Simulation summary

With r2SCAN-L, we obtain for delta′-SrSiO3 in P21/c (element: Si) a change in average ²⁹Si NMR shielding with cell volume of 0.11 ppm per % and a maximum span Ω of the ²⁹Si magnetic shielding tensor of 120 ppm.